We ran SCAN on CaZn2 (Imma) and found that its formation enthalpy is -0.35 eV per atom. Measurements on it find a formation enthalpy of -22.5 kcal/mol (298 K).

We ran rev-vdW-DF2 on rock-salt MgS (Fm-3m) and found that its formation enthalpy is -1.56 eV per atom. In the lab, it shows a formation enthalpy of -346 kJ/mol (298.15 K).

When Rb4Ge(P2Se6)2 (Pca21) is calculated with r2SCAN+D4, the formation enthalpy is -0.65 eV per atom.

We ran rev-vdW-DF2 on FeCr2O4 (Fd-3m) and found that its formation enthalpy is -1.83 eV per atom. As measured, it has a formation enthalpy of -1444.7 kJ/mol, or -2.139 eV/atom (chromite, 298 K).